When the BaCuSi (100) surface (P4/nmm) (6.2 Å film) is calculated with rev-vdW-DF2, the electron work function is 2.49 eV.
We ran r2SCAN+rVV10 on neutral H at an interstitial site (H<sub>i</sub>) in Ba<sub>2</sub>Mn<sub>2</sub>As<sub>2</sub>O (C2/m) (28-atom cell) and found that its theoretical largest spacing between adjacent energy levels near the Fermi level is 0.601 eV and its theoretical highest occupied to lowest unoccupied eigenvalue gap is 0.601 eV.
When a neutral Si vacancy (V<sub>Si</sub>) (site 4 of 7) in Sn<sub>5</sub>Si<sub>7</sub> (Pmm2) (24-atom cell) is calculated with PBEsol0, the theoretical highest occupied to lowest unoccupied eigenvalue gap is 0.000 eV.
When the Ti<sub>2</sub>Ga<sub>5</sub> (100) surface (P4/mbm) (4.5 Å film) is calculated with r2SCAN+SOC (remark: doubtful: it includes the strain energy of another functional's geometry), the surface energy σ is 1.67 J/m².
We ran PET-OMAD-S (machine-learned potential) on the (001) surface of Ti2V3C4 (C2/m) (12.7 Å film) and found that its surface energy σ is 2.13 J/m².
When Pd<sub>7</sub>SnP<sub>2</sub>Te<sub>2</sub> (I4/mmm) is calculated with rev-vdW-DF2, the N(E) within ~0.4 eV of E<sub>F</sub> is 0.395 states/eV per atom.
We ran PBEsol on a neutral Te vacancy (V<sub>Te</sub>) in NpSbTe (P4/nmm) (24-atom cell) and found that its N(E) within ~0.4 eV of E<sub>F</sub> is 2.406 states/eV per atom, its spin polarisation in the vicinity of the Fermi level is 90.06 %, its total magnetic moment per cell is 31.42 Bohr magnetons and its maximum site-projected spin moment is 3.701 Bohr magnetons.
When an Ag-for-Zn substitution (Ag<sub>Zn</sub>) in Sc<sub>4</sub>ZrZn (P4/mmm) (1 in 4) is calculated with r2SCAN+SOC, the N(E) within ~0.4 eV of E<sub>F</sub> is 1.251 states/eV per atom.